DFT-r2SCAN gives Fe₆Al₉Ge (#99) a mean atomic volume of 12.5 A^3/atom.
r2SCAN+DMFT at 600 K with a fixed double counting, paramagnetic predicts that Zr₂TaFe₆ (#164) (double counting: fixed, bands: r2scan, kelvin: 600) has an E_g (DMFT, paramagnetic) of 0.0 eV, a maximum persistent local magnetic moment along one axis in the paramagnetic state (DMFT) of 0.80 Bohr magnetons and a largest equal-time local moment along one axis in DMFT of 1.98 Bohr magnetons.
DFT-r2SCAN gives Ru₂O₃ (#167) a ρ_calc of 7.94 g/cm3, a cohesion energy of 5.15 eV/atom and a DOS(E_F) of 0.416 per eV per atom.
DFT-HSE06 predicts that Ca₂RuO₅ (#14) has a formation energy per atom of -1.95 eV/atom.
PBEsol+DMFT at 600 K with a fixed double counting, paramagnetic gives SrCoRh (#129) (double counting: fixed, bands: pbesol, kelvin: 600) an E_g (DMFT, paramagnetic) of 0.0 eV, a m*/m_DFT from DMFT of 2.79, a γ_DMFT per f.u. of 53.3 mJ/(mol K²), a maximum persistent local magnetic moment along one axis in the paramagnetic state (DMFT) of 1.34 Bohr magnetons and a largest equal-time local moment along one axis in DMFT of 1.78 Bohr magnetons.
PBEsol+DMFT at 600 K with a fixed double counting, paramagnetic gives TiVAs₂ (#11) (double counting: fixed, bands: pbesol, kelvin: 600) an E_g (DMFT, paramagnetic) of 0.0 eV, a m*/m_DFT from DMFT of 1.43, a γ_DMFT per f.u. of 14.8 mJ/(mol K²), a maximum persistent local magnetic moment along one axis in the paramagnetic state (DMFT) of 0.50 Bohr magnetons and a largest equal-time local moment along one axis in DMFT of 1.96 Bohr magnetons.
r2SCAN+rVV10 gives CrO₂ (#59) a largest atomic magnetic moment of 1.77 Bohr magnetons, a μ_0M_s of 0.75 T and an energy gain of the FM state over the most stable alternative spin configuration of 5 meV per magnetic atom. As measured, CrO2 (rutile, P42/mnm) has a saturation magnetisation of 0.647 T (293 K).
r2SCAN+rVV10 gives rock-salt LiCl (Fm-3m) a ρ_calc of 2.15 g/cm3, an energy above the lowest-energy combination of other phases of -2022 meV/atom and a cohesion energy of 3.59 eV/atom. In experiments on it, the density is 2.07 g/cm³ (cubic, 298 K) and the cohesive energy is 689.66 kJ/mol (298.15 K, atomisation enthalpy at 298 K).
the RPA on formation and cohesion (on r2SCAN's orbitals) gives PF₃ (#173) a formation energy in the random phase approximation of -2.38 eV/atom and a RPA cohesive energy of 3.76 eV/atom.
DFT-r2SCAN gives ZrFe₂Co₂Al₈ (#129) a calculated band gap of 0.00 eV.
DFT-r2SCAN predicts that CoSi (#14) has a ρ_calc of 6.86 g/cm3, an energy above the lowest-energy combination of other phases of 22 meV/atom, a cohesion energy of 5.15 eV/atom and a DOS(E_F) of 0.20 per eV per atom. Experiment gives CoSi (cubic, P213) a density of 6.65 g/cm³.
r2SCAN+rVV10 gives YBiIrSe5 (P21/m) a ρ_calc of 7.19 g/cm3, an energy above the lowest-energy combination of other phases of 60 meV/atom, a cohesion energy of 4.42 eV/atom and a DOS(E_F) of 0.05 per eV per atom.